Simulation summary

Within DFT (PBEsol), Pb2Zn4SSe5 (P3m1) is found to have a heat of formation of -0.52 eV/atom.
Sr₂HfNiO₆ (P4/mmm, #123) was studied in PET-OMat-S (machine-learned potential), where its mean atomic volume equals 13.1 Å3/atom.
ScGaBr₆ (Fm3̄m, #225) was studied in r2SCAN meta-GGA (remark: doubtful), where its conduction-band effective mass equals 0.25 m_e.
Within PET-MAD-S 1.6+D3(BJ) (machine-learned potential), BaAs₂H₈ (C2/m, #12) (remark: doubtful: it relaxed to a cell whose proportions differ from the given one's by over 8%) is found to have a lowest zone-center optical phonon frequency (negative if imaginary) of -111.2 cm⁻¹.
Within optB88-vdW, NiP (Cmcm, #63) is found to have a calculated bandgap energy of 0.00 eV.
Within r2SCAN meta-GGA, SrMg₂Ag₄ (I4/mmm, #139) is found to have a heat of formation of -0.23 eV/atom.
Pb₅Hf₃Ti₂O₁₅ (R3m, #160) (pressurized to 10 GPa) was studied in HSE06 hybrid DFT, where its calculated bandgap energy equals 3.79 eV.
V₂GaS₄ (I4₁/amd, #141) (uniaxial [110] strain of +2%, laterally clamped) was studied in HSE06 hybrid DFT (remark: doubtful: the run may have ended in a false, metastable or unconverged electronic or spin state), where its calculated bandgap energy equals 0.00 eV.
HfCuPb (Pnma, #62) (-1% isotropic strain within the (100) plane) was studied in MACE-MPA-0 (machine-learned potential) (remark: doubtful: it relaxed to a cell whose proportions differ from the given one's by over 8%), where its mean atomic volume equals 19.7 Å3/atom.
Within HSE06 hybrid DFT, Zr₃VIn₂C₂ (P3m1, #156) is found to have a density of states within about 0.2 eV of the Fermi energy of 0.252 states/eV per atom, a GH of 95.34 GPa, a Young's modulus E in the Hill approximation of 230.6 GPa, an elastic stiffness constant C11 of 272.7 GPa, an elastic stiffness constant C12 of 67.72 GPa and an elastic stiffness constant C13 of 64.63 GPa.
Sn₂Cd₂S₃Se (Pmm2, #25) (lattice parameters set to Pb₂Cd₂S₃Se values) was studied in HSE06 hybrid DFT, where its strong optical absorption onset E_onset at 10 μm⁻¹ equals 2.307 eV, its R(589 nm) equals 25.57 %, its n(589 nm) equals 3.020, its extinction coefficient κ (λ = 589 nm) equals 0.261, its n(193 nm) equals 1.712 and its extinction coefficient κ (λ = 193 nm) equals 1.909.
Within MACE-MPA-0 (machine-learned potential), Ru₃Cu₂Co₂ (C2/m, #12) is found to have a mean atomic volume of 12.6 Å3/atom.
Mn₂Ni₄SiGe (P4/mmm, #123) was studied in SevenNet-0 (machine-learned potential), where its elastic stiffness constant C44 equals 51.04 GPa, its Hill-averaged Poisson ratio equals 0.386, its polycrystalline longitudinal elastic wave velocity vl equals 4.939 km s⁻¹, its isotropic aggregate VS equals 2.127 km s⁻¹ and its Debye characteristic temperature from elastic data equals 315.2 K.
Within r2SCAN meta-GGA, BaCaRuInO6 (F-43m) (remark: not the ground state; doubtful) is found to have a hole conductivity effective mass (directional harmonic mean) of 1.931 m_e.
HgAt (Fm3̄m, #225) was studied in DFT (PBEsol) (remark: doubtful: the cell is unstable against strain in DFT), where its elastic stiffness constant C11 equals 20.84 GPa, its elastic stiffness constant C12 equals 37.75 GPa and its elastic stiffness constant C44 equals 3.84 GPa.
PbTiGeO₅ (C2/c, #15) was studied in MS2, where its conduction-band effective mass equals 1.25 m_e.